HSE06 hybrid DFT gives vacant O site near the boundary between non-crystalline HfO₂ and non-crystalline In₂O₃ (0.5 Å from interface 2 in a-In₂O₃, coordinated by 1 Hf and 2 In) (remark: one site in one model; one charge is only metastable; the glass itself may hold the carrier; this method missed its lab check) a Fermi level above the amorphous In₂O₃ VBM at which charge states +1 and 0 have equal formation energy of 2.40 eV, a trap depth below the conduction band of amorphous In₂O₃, +1/0 transition of -0.36 eV, a Fermi level above the amorphous HfO₂ VBM at which charge states +1 and 0 have equal formation energy of 2.41 eV and a trap depth below the conduction band of amorphous HfO₂, +1/0 transition of 3.15 eV.